With DFT (r2SCAN), we obtain for the (0001) Shockley partial with b = 1/3⟨1-100⟩ and 90° character in AlN (P6_3mc) (Burgers vector 1/3⟨1-100⟩, line along ⟨11-20⟩, glide plane (0001), lowest core structure found, dipole array with cores 14 Å apart) (remark: not checked against measurements) a minimum Al-N bond length at the Al core of 1.80 Å, a max. Al-N bond length, Al core of 2.08 Å and a d(Al-Al) at the Al core of 2.65 Å.